First-principles data

Q: What does GGA-PBEsol give for perovskite-type SrHfO<sub>3</sub> with 1 W on the Hf sublattice and 1 vacancy on the Sr sublattice per 8 formula units (lowest arrangement found, stress-free, space group P1, pseudocubic axes a ≤ b ≤ c) (remark: not checked against measurements)?
A: The lattice constant a is 4.041 Å, the lattice constant b is 4.049 Å, the lattice constant c is 4.064 Å, the volume per formula unit is 66.49 Å³, the mean bond angle at the anions that join octahedra is 159.8 degrees and the largest deviation of a cell angle from 90° is 0.2 degrees.

Q: What does r²SCAN+rVV10 give for the polar Pca2₁ phase of HfO<sub>2</sub> with 6.25 cat.% Mg and 6.25 cat.% Mo (stress-free, one quasi-random Hf28Mg2Mo2O64 cell) (remark: not checked against measurements)?
A: The lattice constant a is 5.225 Å, the lattice constant b is 4.995 Å and the lattice constant c is 5.032 Å.